Calculated properties

HISS gives Cl_O in a-InGaZnO4 (cooling rate 3 K/ps) (Fermi level at the conduction band minimum, against ½Cl2 and ½O2) (remark: a learned potential made the glass; not checked against measurements; some of its traps are shallow in r2SCAN, and may ionise in a larger cell) a standard deviation of the formation energy over sites, charge state -1 of 0.66 eV.